At the DD-r2SCANH with spin-orbit coupling level, RbLuO₂ (R-3m) shows an energy by which the lowest direct gap exceeds the band gap with the DD-r2SCANH functional of 0.33 eV.

According to DD-r2SCANH with spin-orbit coupling, BaC₄O₄ (C2/m) has an energy by which the lowest direct gap exceeds the band gap with the DD-r2SCANH functional of 0.00 eV.